Q: What does r²SCAN give for HfZr2B2C2 (space group #166)?
A: The volume is 12 Å³/atom.

Q: What does r2SCAN+U give for AgMnIO6 (space group #149)?
A: The volume is 13 Å³/atom.

Task: estimate the GGA-PBEsol result for YScP (space group #62).
Answer: volume 20 Å³/atom

Task: estimate the r²SCAN result for KNiGa8 (space group #225).
Answer: volume 20 Å³/atom

Task: estimate the r²SCAN result for CaIn2Sn (space group I4/mmm).
Answer: volume 26 Å³/atom

Task: estimate the r²SCAN result for In3Al3Si5O16 (space group #4).
Answer: volume 16 Å³/atom

Task: estimate the r2SCAN+rVV10 result for RbCuS (space group #62).
Answer: volume 32 Å³/atom

Q: What does r²SCAN give for CuAl2-type CuIn2?
A: The volume is 19 Å³/atom.

Q: What does r²SCAN give for RbK2Cu3P2 (space group #166)?
A: The volume is 24 Å³/atom.

Task: estimate the r²SCAN result for ThW2Al20 (space group #227).
Answer: volume 17 Å³/atom

Task: estimate the r²SCAN result for Sc4N3S (space group #166).
Answer: volume 13 Å³/atom

Task: estimate the GGA-PBEsol result for La5Pb3C (space group #193).
Answer: volume 30 Å³/atom

Q: What does r²SCAN give for Rb3BrF2 (space group #71)?
A: The volume is 30 Å³/atom.

Task: estimate the r2SCAN+rVV10 result for SnCl4 (space group P-43m).
Answer: volume 30 Å³/atom

Q: What does r²SCAN give for LiIr2Be (space group #187)?
A: The volume is 12 Å³/atom.

Task: estimate the HSE06 result for Ca3GeS4 (space group #160).
Answer: volume 23 Å³/atom